Q: What does r2SCAN+D3(BJ) give for In2SbBr (Cm)?
A: The energy of formation is -0.36 eV per atom.

Q: What does SevenNet-l3i5 (machine-learned potential) give for CaSc2ZrO6 (R32)?
A: The energy of formation is -3.23 eV per atom.

Q: What does DFT (PBE) give for CdZnS2 (P3m1) (ordering with P3m1 symmetry, 38% of pairs unlike)?
A: The energy of formation is -0.71 eV per atom.

Task: estimate the DFT-LDA result for Ba2Cu3O4Cl2 (I4/mmm).
Answer: energy of formation -1.76 eV per atom

Q: What does PET-MAD-S 1.6 (machine-learned potential) give for Ga2AlAs2Sb (Cm)?
A: The energy of formation is -0.39 eV per atom.

Q: What does vdW-DF2 give for AlB3N4 (C2/m)?
A: The energy of formation is -1.30 eV per atom.

Task: estimate the DFT (PBE) result for Co5Ag6Cu (P3m1).
Answer: energy of formation 0.26 eV per atom

Q: What does PET-OMat-S+D3(BJ) (machine-learned potential) give for Y4Sb2Se3 (P-43m)?
A: The energy of formation is -0.93 eV per atom.

Q: What does DFT (PBE) give for MnZn4S5 (P6_3mc)?
A: The energy of formation is -0.75 eV per atom.

Task: estimate the DFT-LDA result for alpha-BeCl2 (Ibam).
Answer: energy of formation -1.60 eV per atom
Experimentally, it has a formation enthalpy of -494 kJ/mol, or -1.71 eV/atom (SiS2 type).

Q: What does PW91 give for CuAlF4 (Cmmm) (remark: doubtful: it includes the strain energy of another functional's geometry)?
A: The energy of formation is -2.61 eV per atom.

Task: estimate the DFT (PBEsol) result for CaBSnN (P4/nmm).
Answer: energy of formation -0.40 eV per atom

Q: What does DFT-LDA give for CoNi3SiGe3 (Pm) (remark: doubtful: it includes the strain energy of another functional's geometry)?
A: The energy of formation is -0.35 eV per atom.

Task: estimate the r2SCAN meta-GGA result for AuGaNCl (R3m).
Answer: energy of formation 0.02 eV per atom

Q: What does MACE-MPA-0 (machine-learned potential) give for ZrP2S6 (Fdd2)?
A: The energy of formation is -0.68 eV per atom.

Q: What does PBE+U give for Rb2AgNiF6 (Fm-3m)?
A: The energy of formation is -2.37 eV per atom.

Q: What does PBE+U give for Na3CrP2O8 (C2/c)?
A: The energy of formation is -2.61 eV per atom.

Q: What does PET-OMAD-S (machine-learned potential) give for Ga2NP (P-4m2)?
A: The energy of formation is -0.29 eV per atom.

Task: estimate the r2SCAN meta-GGA result for AgAs2 (I4/mcm) (remark: doubtful: it includes the strain energy of another functional's geometry).
Answer: energy of formation 0.33 eV per atom

Q: What does DFT (PBE) give for MgCd2CuO4 (Amm2)?
A: The energy of formation is -1.20 eV per atom.

Q: What does DFT (PBE) give for Hf2Zr3NbN6 (P3m1)?
A: The energy of formation is -1.60 eV per atom.

Task: estimate the SevenNet-0 (machine-learned potential) result for Hg6S5Se (P3m1).
Answer: energy of formation -0.14 eV per atom

Q: What does DFT-LDA give for AgInW2O8 (I-4) (remark: doubtful: it includes the strain energy of another functional's geometry)?
A: The energy of formation is -1.97 eV per atom.

Task: estimate the r2SCAN meta-GGA result for MgGa2As2 (Cmmm).
Answer: energy of formation 0.15 eV per atom